Be₂SnSiSb₃As [P1]; PBEsol; V/N: 24.5 Å³/atom
Ta₄N₃ [Fmmm]; HSE06; V/N: 11.7 Å³/atom
TaRhCu₄ [F4̄3m]; r2SCAN+rVV10; V/N: 12.4 Å³/atom
NaSrBi [P6̄2m]; r2SCAN; V/N: 33.6 Å³/atom
Zn₄SSe₂Te [Amm2]; PBEsol; V/N: 22.9 Å³/atom
FeCo₃Ga₂ [P4/mmm]; PBEsol; V/N: 11.3 Å³/atom
CuNiSbS3 [P212121]; r2SCAN+rVV10; V/N: 18.3 Å³/atom
Ge₃Si₂C₃ [Fmm2]; r2SCAN; V/N: 13.4 Å³/atom